Q: What does DFT (r2SCAN) give for P trapped at a vacancy of W in WSi2 [I4/mmm, No. 139] (P neighboring 7 Si and 1 W, vacancy creation included, reference states: P2(g) for added P, elemental tungsten for removed W) (remark: not checked against measurements; vacancy energies converge slowly with the cell's size in this crystal)?
A: The E_sol (no ZPE) is 4.47 eV and the ZPE-corrected solution energy is 4.50 eV.

Q: What does PBE0-D3(BJ)/SMD//B3LYP-D4 give for silicon–carbon bond cleavage by H3PO4 under aqueous conditions for SiC or SiCO modeled as the cluster Si(OH)F2-CH2SiH3 (microsolvated by 3 extra waters, 1 mol/L etchant, associative route) (remark: this method missed its lab check)?
A: The Gibbs energy change ΔG for forming the prereaction complex from the separated reactants at 25 °C is 11.3 kJ mol⁻¹, the G(TS1) − G(separated reactants) for Si–O formation at 25 °C is 38.7 kJ mol⁻¹, the Gibbs energy of the addition intermediate at 25 °C measured from the isolated reactants is 32.6 kJ mol⁻¹, the Gibbs free energy change from the separate reactants to transition state 2 (Si–C bond rupture with 2 H transfers) at 25 °C is 156.8 kJ mol⁻¹ and the Gibbs free energy of the product complex relative to the separated reactants at 25 °C is -50.3 kJ mol⁻¹.